At the PET-MAD (a learned potential) level, Si migration along O-Si⁴⁺-O at the Si(111)/SiO2 interface (model A, around site 21, Si-O-Si angles 140° and 120°) shows a form. energy w.r.t. the atom in c-Si of 4.98 eV and a reaction energy ΔE for the diffusion step of -1.91 eV.
According to PET-MAD (a learned potential), Ge hopping along Si¹⁺-O-Si⁴⁺ at a Si(110)/SiO2 interface, model D (across 16: Si-O-Si 140°) has a form. energy w.r.t. the atom in c-Si of 2.99 eV and a reaction energy ΔE for the diffusion step of 0.134 eV.